First-principles data

An In(Si) center (site 2 of 2) in monoclinic Pt4Ni2GeSi2 (space group Pm, #6) (1 of 8 replaced) was studied in HSE06, where its electronic DOS in a window of about ±0.4 eV centered on the Fermi energy equals 0.204 states/eV per atom.